{"compound": "wurtzite GaN", "space_group": "P63mc", "system": "Fe on Ga's site next to Mg on Ga's site, charge 0, Cs symmetry, local vibrational mode: the highest of 3, mainly a stretch of N-Mg, in a phonon gap", "method": "DFT-r2SCAN", "remark": "its lab check passed, but had no case like this", "²⁴Mg → ²⁶Mg isotope shift of the harmonic frequency (defect Mg atom substituted) [1/cm]": -2.7, "isotopic shift in harmonic frequency on replacing ¹⁴N with ¹⁵N at a site 2.11 Å from the defect's Mg [1/cm]": -9.3}